C22H28F2O9 (C2, No. 5) by r²SCAN+rVV10 shifted to the HSE06 gap -> refractive index (589 nm, 47° from c) 1.58, index of refraction for b-polarized light (589 nm) 1.64, index of refraction at 42° to the a-axis for a wavelength of 589 nm 1.74